DFT results

crystal, space group, system, method, remark, result
otherwise H-covered In0.25Ga0.75N(0001), -, "reaction NH2* + H* → NH3(g) (recombinative desorption) at two neighbouring top atoms (Ga-NH2 and Ga-H), H on three top atoms in four, 1.11 nm² cell", r2SCAN+rVV10, not checked against measurements; one random arrangement of the alloy, "energy change of reaction, final state = separated products 2.63 eV; reaction energy ΔE before by-product desorption, products adsorbed 0.88 eV; energy needed to release the adsorbed product into the gas phase 1.75 eV"
the reaction MoO2Cl2* → MoO2Cl* + Cl* on Mo(110) precovered with 3.6 CH3 per nm², -, 1.12 nm² cell, r2SCAN+rVV10//rev-vdW-DF2, the same calculation in rev-vdW-DF2 missed its lab check on clean surfaces' barriers, forward activation barrier from the adsorbed reactant 0.28 eV; TS energy vs. gas-phase reactant -4.70 eV; ΔETS relative to the clean surface (gas-phase reference for both) 0.34 eV
clean (0001) facet of Ru, -, "reaction [C5H14NSi]* + HfCpCl3 → Cl* + [C5H14NSi]Hf(C5H5)Cl2* (HfCpCl3 = trichloro(cyclopentadienyl)hafnium) at a full inhibitor layer of (dimethylamino)trimethylsilane (bound by SiMe3(NMe2) → SiC5H14N* + ½ H2; 1.9 per nm²), A = 1.57 nm² per cell", optB88-vdW//r2SCAN+rVV10, not checked against measurements; an unconfirmed saddle, transition-state energy relative to the separated reactants 0.55 eV; ΔE‡ (from the adsorbed state) 1.19 eV
the reaction SiH2CH2CHCH2* → SiHCH2CHCH2* + H* on Co/Si-terminated CoSi(100), -, -, harmonic transition-state theory on optB88-vdW//rev-vdW-DF2, the same calculation in rev-vdW-DF2 missed its lab check on barriers, log10(kf/s⁻¹) at 200 °C 10.6; log10(kf/s⁻¹) at 300 °C 11.1; log10(kf/s⁻¹) at 400 °C 11.5
interstitial O in amorphous In-Ga-O with an In/Ga atomic ratio of 1/5, -, "at a site where it rests at charge 0 as a peroxide ion, with O bonded to Ga at 1.94 Å, Ga at 1.95 Å, and O bonded to Ga at 1.94 Å", DD-PBE0, "a learned potential made the glass; not checked against measurements, and a related check on crystals missed; a single hole may be bound too weakly; one site in one model", (0/1−) CTL below the CBM 1.23 eV; (0/1−) CTL above the VBM 2.75 eV
isolated system of one neutral chromium atom and one neutral barium atom, -, "unrestricted formalism, lowest electronic state obtained", scalar-relativistic r2SCAN, -, N↑ − N↓ at 0.3 Å separation 0.00; N↑ − N↓ at 0.35 Å separation 0.00; N↑ − N↓ at 0.45 Å separation 0.00; N↑ − N↓ at 0.5 Å separation 0.00; N↑ − N↓ at 0.6 Å separation 0.00; N↑ − N↓ at 0.7 Å separation 0.00
gas-phase reaction Se(nPr)2 → SeH(nPr) + propene, -, -, CCSD(T)//PBE0-D3(BJ), not checked against measurements, one-step enthalpy of the transition state relative to the reactants at 298 K 275.6 kJ/mol
the reaction SiHCl* → SiH* + Cl* on Si-terminated NbSi2(10-12), -, -, rev-vdW-DF2, the saddle is mainly another motion than the bond's breaking, "Si–Cl distance in the transition state, breaking bond 2.16 angstrom; ν_imag of the transition state (magnitude, slab frozen) 17 1/cm; net Bader charge of the adsorbate at the transition state -0.35 e; ΔE_ZPE‡ for the forward reaction 0.00 eV"
the gas-phase dissociative ionization e⁻ + MoH2F → MoHF⁺ + H + 2 e⁻, -, -, ωB97M-V//ωB97X-D3(BJ), not checked against measurements, thermochemical threshold at 0 K 11.03 eV
reduced-density amorphous InGaZnO4 (ρ = 5.24 g cm⁻³), -, "In atom (bonded to 5 O; 3.52 Å from the defect) at an O vacancy (charge +2; the missing O was bonded to 1 Ga and 3 Zn; nearest metals Zn at 1.8 Å, Ga at 2.0 Å, Zn at 2.8 Å, Zn at 2.8 Å and In at 3.5 Å)", r²SCAN, "such values missed their lab check, which had only other elements; a learned potential made the glass; includes a lasting rearrangement of the glass", ¹¹⁵In C_Q 238 MHz; asymmetry parameter of the nuclear quadrupole interaction 0.72
GaN(10-10) with one OH adsorbed at each top-layer Ga site and one H at each top-layer N site, -, -, HSE06 ΔSCF on r2SCAN+rVV10 geometries, "its lab check passed, but had no case like this", interior N 1s XPS peak position (ca. 6 Å deep) on a vacuum-referenced binding-energy scale calibrated with one measured line 402.32 eV
TaN, P-6m2, "structure type WC, shear plane (0001), shear direction [1-100], constant 4 GPa confining pressure, otherwise relaxed, stress and strain zeroed after hydrostatic loading", r²SCAN, -, d(Ta–N) of the most stretched bond at shear strain γ = 0% 2.218 angstrom; d(Ta–N) of the most stretched bond at shear strain γ = 1.4% 2.234 angstrom; d(Ta–N) of the most stretched bond at shear strain γ = 3.5% 2.259 angstrom; d(Ta–N) of the most stretched bond at shear strain γ = 7% 2.308 angstrom; d(Ta–N) of the most stretched bond at shear strain γ = 10.5% 2.372 angstrom; d(Ta–N) of the most stretched bond at shear strain γ = 14% 2.461 angstrom
gas-phase reaction SnF → Sn + F, -, -, a collision-limit estimate on ωB97M-V//PBE0-D3(BJ), not checked against measurements; spin-orbit coupling is treated only roughly, upper bound on log10(k∞/s⁻¹) at 200 °C -36.9; upper bound on log10(k∞/s⁻¹) at 300 °C -28.0; upper bound on log10(k∞/s⁻¹) at 400 °C -21.6
β-Si3N4(0001) surface with 6.0 NH2 and 6.0 NH groups per nm², -, "Si atom (in Cl4Si2; bonded to Cl and Si, and to 2 N of the surface) of the adsorbed product of the step N-H* + N-Si(SiCl3)Cl2* → (N)2Si(SiCl3)Cl* + HCl (earlier: Si2Cl6 binds at N-H and loses Cl as HCl; SiCl3 = trichlorosilyl), surface coverage 0.67 nm⁻²", r2SCAN ΔSCF on r2SCAN+rVV10 geometries, "its lab check passed, but had no case like this; the product may have lower forms", "Si 2p3/2 core ionization energy (relative to the vacuum level of the surface with no adsorbate, calibrated using one experimental peak) 104.98 eV; Si 2p3/2 binding energy shift relative to the substrate peak 0.31 eV; initial-state contribution to the Si 2p3/2 core-level shift relative to the substrate peak 0.48 eV; final-state contribution to the Si 2p3/2 core-level shift relative to the substrate peak -0.17 eV"
metal-ferroelectric-metal stack of (001)-oriented P4mm BaTiO3 and Pd(001) electrodes at zero bias, -, "16-cation-layer film, bottom/top termination TiO2/BaO, fcc-Pd strained to the film lattice, abrupt monodomain model, upward polarization obtained by spontaneous switching of the downward state", PBEsol with a finer k-mesh on r2SCAN+rVV10 geometries, the same calculation in HSE06 missed its lab check, conduction-band offset from the electrode Fermi level (P away from the interface) 0.44 eV; electron barrier Φe at the interface with positive bound polarization charge 0.59 eV; hole barrier height for polarization directed away from the interface 1.39 eV; hole Schottky barrier height with polarization pointing toward the interface 1.24 eV
clean (111) facet of Cu, -, "RuO4 adsorbed on a full inhibitor layer of ethanethiol (bound by EtSH → C2H5S* + ½ H2; 6.1 per nm²), less one molecule per cell,, in-plane cell area 1.48 nm², pressure of the gas 10 Pa", transition-state theory on rev-vdW-DF2//r2SCAN+rVV10, "not checked against measurements; the inhibitors move aside, over an unknown barrier; with estimated vibrations", "log10 θeq of the intact molecule at 250 °C, neglecting reactions 0.0"
a Si dangling bond (backed by three Si) with As in place of the Si near the interface of SiO2 on Si0.75Ge0.25(001) strained to Si, -, 0.8 Å into the Si0.75Ge0.25 from interface 2, HISS, one site in one model; not checked against measurements, passivation reaction energy (negative if exothermic) exchanging atoms with grey As and Si (Fermi level at mid-gap of Si0.75Ge0.25) -1.43 eV
"freestanding HfO2 membrane with (001) faces and 2 cation layers, derived from the polar oIII polymorph (Pca2_1)", -, "spontaneous polarization along c, positive termination takes up 1 OH⁻ and negative termination 1 H⁺, both per 26 Å²", HSE06 on r2SCAN+rVV10 geometries, "not checked against measurements; rough, as the bare film leaves this phase", E(products) − E(reactants) per pair of charges put on the faces when the bare slab takes up H2O -0.347 eV
monoclinic (P21/c) HfO2 with Er on 6.25% of the cation sites and compensating vacancies on 1.56% of the O sites, -, "stress-free, one quasi-random Hf30Er2O63 cell", r²SCAN, not checked against measurements; 4f levels left out, calculated band gap (counting any defect levels) 4.3 eV
"SiMe3(NHSiMe3) adsorbed on fluorinated wurtzite ZnO(10-10), with 11.9 F per nm²", -, "coverage 0.50 per nm², intact", r2SCAN+rVV10, "not checked against measurements; the surface is metastable, as it has a lower form; a bond of the surface opens", binding energy to the surface (negative if bound) -1.63 eV
corundum (Al2O3), -, "complex of a Cl substitutional on O and a missing O atom (Cl_O–v_O), charge 0, spin 1/2, about C1 symmetry, nucleus: O with 4 Al at 1.85 to 2.05 Å, 2.95 Å from the atom with the most spin", DD-PBE0 on HSE06 geometries, -, ¹⁷O isotropic hyperfine coupling constant -39.0 MHz; anisotropic part b of the ¹⁷O hyperfine interaction (A∥ = a_iso + 2b) -5.32 MHz; electric quadrupole interaction constant eQV_zz/h of O-17 2.79 MHz; Voronoi atomic spin population ρ 0.040 electrons
"Si-Si oxidation by HO2⁻(aq) at Si(OH)F-Si (edge of H-passivated Si10 cage, Si(100) cluster model)", -, "stepwise oxidation mechanism, 3 additional explicit waters, etchant concentration 1 mol/L", PBE0-D3(BJ)/SMD//B3LYP-D4, "this method missed its lab check; rough, as its top isn't a saddle", largest free energy barrier at 25 °C measured from the reactants or any preceding minimum 45.7 kJ/mol; log10 of the pseudo-first-order Eyring rate constant per bond in s⁻¹ at 25 °C and 1 mol/L etchant 4.8
the aqueous cleavage of the Ge-Ge bond of GeH(SiH3)2-GeH3 (a cluster model of SiGe) by HF2⁻, -, "3 further explicit waters, etchant at 1 mol/L, direct path with no adduct", ωB97M-V/C-PCM//B3LYP-D4, this method missed its lab check; ωB97M-V's barriers for Ge and SiGe are far above those from measured etch rates, largest free energy barrier at 25 °C measured from the reactants or any preceding minimum 163.5 kJ/mol; log10 of the pseudo-first-order Eyring rate constant per bond in s⁻¹ at 25 °C and 1 mol/L etchant -15.9
S in place of one Si atom 0.5 Å below the Si-terminated tetragonal MoSi2(112) surface, -, -, rev-vdW-DF2, "metastable, as a structure with a displaced host atom lies lower", vertical offset of S above the highest atoms of the clean substrate -0.47 angstrom; deviation of the sulfur atom from the regular lattice position 0.07 angstrom; d_min(S–Mo) 2.50 angstrom; d_min(S–Si) 2.58 angstrom; S Bader charge -0.79 e; maximum host-atom displacement 0.52 angstrom